Simulation summary

With HSE, we obtain for a neutral vacancy on the Cu sublattice (V_Cu) (site 1 of 2) in Ag3Cu4 (R3) (28 atoms per supercell) a density of electronic states g(E) within roughly 0.4 eV on either side of the Fermi level of 0.232 states/eV per atom.

With r2SCAN+SOC, we obtain for Ca2Pd9Bi (P4/mmm) a density of electronic states g(E) within roughly 0.4 eV on either side of the Fermi level of 0.614 states/eV per atom.

With r²SCAN, we obtain for Au substituting for In in InBi (P4/nmm) (1 in 16) (remark: doubtful: it relaxed to a cell whose proportions differ from the given one's by over 8%) a density of electronic states g(E) within roughly 0.4 eV on either side of the Fermi level of 0.370 states/eV per atom.

Calculations on V12Al3Sn (Fm-3) with HISS yield a density of electronic states g(E) within roughly 0.4 eV on either side of the Fermi level of 0.765 states/eV per atom.

Calculations on a substitutional W impurity at the In site (W_In) in B2 PdIn (1 of 16 replaced) with BEEF-vdW yield a density of electronic states g(E) within roughly 0.4 eV on either side of the Fermi level of 0.494 states/eV per atom.

Calculations on neutral P on the Ti site (P_Ti) in TiIrP (Pnma) (24 atoms per supercell) with PBEsol+U yield a density of electronic states g(E) within roughly 0.4 eV on either side of the Fermi level of 0.376 states/eV per atom.

With r2SCAN+SOC, we obtain for neutral interstitial Li (Li_i) in CsLiHgF6 (P312) (27 atoms per supercell) (remark: doubtful: the cells may differ in a second way, such as a distortion that only some of them made, so their differences needn't come from the stated change) a density of electronic states g(E) within roughly 0.4 eV on either side of the Fermi level of 0.415 states/eV per atom.

Calculations on a neutral Cu-on-Fe antisite in LaFe4Cu3O12 (Im-3) (40-atom cell) with GGA-PBEsol yield a density of electronic states g(E) within roughly 0.4 eV on either side of the Fermi level of 0.518 states/eV per atom and a highest spin moment of any atom of 2.397 μB.

With HSE, we obtain for a substitutional Cd impurity at the Al site (Cd_Al) in V3Al2C (P4132) (1 of 8 replaced) a density of electronic states g(E) within roughly 0.4 eV on either side of the Fermi level of 0.367 states/eV per atom.

With HSE, we obtain for Ag9Zn2Ga (P4/mmm) a density of electronic states g(E) within roughly 0.4 eV on either side of the Fermi level of 0.250 states/eV per atom.

With r2SCAN+D3(BJ)-ATM, we obtain for Ti2ZnAl2Ga (P2/m) a density of electronic states g(E) within roughly 0.4 eV on either side of the Fermi level of 0.436 states/eV per atom.

Calculations on neutral Mo on the Hf site (Mo_Hf) in HfTiMoSi6 (P2) (36 atoms per supercell) with r²SCAN yield a density of electronic states g(E) within roughly 0.4 eV on either side of the Fermi level of 0.282 states/eV per atom.

With HSE, we obtain for Ga5N4P (R3m) a density of electronic states g(E) within roughly 0.4 eV on either side of the Fermi level of 0.032 states/eV per atom.

With r²SCAN, we obtain for a neutral vacancy on the Al sublattice (V_Al) (6-fold site) in Ir2Cu3Al3 (P3m1) (32 atoms per supercell) a density of electronic states g(E) within roughly 0.4 eV on either side of the Fermi level of 0.339 states/eV per atom.

Calculations on a neutral Se vacancy (site 2 of 3) in WSn3S5Se3 (Cm) (24-atom cell) with HSE yield a density of electronic states g(E) within roughly 0.4 eV on either side of the Fermi level of 0.012 states/eV per atom.

Calculations on neutral Sb on the In site (Sb_In) (next to 1 As and 3 N) in In4NAs2Sb (R3m) (32 atoms per supercell) with r2SCAN+SOC yield a density of electronic states g(E) within roughly 0.4 eV on either side of the Fermi level of 0.138 states/eV per atom.

With HSE, we obtain for a neutral H interstitial in Ba3Sc2NbO9 (P-3m1) (30-atom cell) a density of electronic states g(E) within roughly 0.4 eV on either side of the Fermi level of 0.338 states/eV per atom.

With HSE12s, we obtain for a substitutional Al impurity at the Si site (Al_Si) in Mn5Si3-type Y5Si3 (1 of 12 replaced) a density of electronic states g(E) within roughly 0.4 eV on either side of the Fermi level of 0.480 states/eV per atom.

With r2SCAN+D4, we obtain for a neutral vacancy on the Ag sublattice (V_Ag) (site 6 of 6) in BaAg10Zn2 (P-1) (26 atoms per supercell) a density of electronic states g(E) within roughly 0.4 eV on either side of the Fermi level of 0.318 states/eV per atom.

With optB88-vdW, we obtain for Ga substituting for Al in ScNiAl (P31m) (1 in 9) (remark: doubtful: the cell's symmetry or starting geometry may have kept it from a lower structure) a density of electronic states g(E) within roughly 0.4 eV on either side of the Fermi level of 0.709 states/eV per atom.

Calculations on normal spinel NiAl2O4 with PBEsol+SOC yield a density of electronic states g(E) within roughly 0.4 eV on either side of the Fermi level of 0.430 states/eV per atom, a highest spin moment of any atom of 1.557 μB and a magnitude of the largest atomic orbital magnetic moment of 0.236 μB.

Calculations on Sn substituting for In (14-fold site) in SrCaLa2In4 (R-3m) (1 in 16) with GGA-PBEsol yield a density of electronic states g(E) within roughly 0.4 eV on either side of the Fermi level of 0.691 states/eV per atom.

Calculations on Y3AsSb2 (Fmmm) with GGA-PBEsol yield a density of electronic states g(E) within roughly 0.4 eV on either side of the Fermi level of 0.137 states/eV per atom, a Voigt–Reuss–Hill shear modulus of 41.94 GPa, a Young's modulus (Voigt–Reuss–Hill average) of 104.9 GPa, a polycrystalline Poisson's ratio ν (Hill average) of 0.251, a polycrystalline longitudinal sound velocity of 4.585 km s⁻¹ and a shear sound speed (polycrystalline) of 2.644 km s⁻¹.

With r2SCAN+D3(BJ), we obtain for a substitutional Rb impurity at the Ba site (Rb_Ba) in Ba2IrO4 (I4/mmm) (1 of 10 replaced) a density of electronic states g(E) within roughly 0.4 eV on either side of the Fermi level of 0.480 states/eV per atom.